First-principles data

With PBEsol, we obtain for rhombohedral TlAlNP (R3m) a D$_{calc}$ of 6.691 g/cm^3, a mean nearest-neighbour (NN) spacing of 2.177 Å, an a of 3.076 Å, a cell parameter along the c axis of 25.11 Å and an average distance from the Tl site to the atoms in its nearest-neighbour shell of 2.530 Å.